PdK2BrF3 [Pma2, no. 28] was studied in derived from G0W0 from HSE06, where its ΔEg (G₀W₀ − HSE06) equals 2.06 eV.
BaSe2 (barium diselenide) [C2/c, no. 15] was studied in derived from G0W0 from HSE06, where its ΔEg (G₀W₀ − HSE06) equals 0.81 eV.